- polar orthorhombic Hf0.5Zr0.5O2 with Ti substituting for 12.5% of the cations, ε_biax = -2%, (111) film, one Hf14Zr14Ti4O64 SQS, monodomain, axes: 1 long, 3 along P (P = 0 in fluorite): PBEsol (remark: not checked against measurements) clamped-film piezoelectric coefficient d33,f along the film normal -3.18 pm/V